Simulation summary

Formula, System, Theory, Remark, ⁷¹Ga QCC (C_Q) [MHz]
amorphous-phase InGaZnO₄, "Ga atom (bonded to 5 O; to 6 O without the defect; 2.34 Å from the defect) at an O vacancy (charge +2; the missing O was bonded to 2 In and 2 Ga; nearest metals Ga at 2.2 Å, In at 2.3 Å, Ga at 2.3 Å, In at 2.7 Å and Zn at 3.0 Å)", LAK on r2SCAN geometries, such values missed their lab check; a learned potential made the glass; includes a lasting rearrangement of the glass, 17.8